Simulation summary

| formula | case | functional | shortest nonbonded H···Si distance between adsorbate H and surface Si [angstrom] | largest Δd(Si-C) on adsorption [angstrom] |
|---|---|---|---|---|
| SiMe4 adsorbed on bare Si(100), with buckled dimers (p(2×2)) | not dissociated, surface concentration 0.85E14 cm-2 | r2SCAN+rVV10 | 2.71 | 0.013 |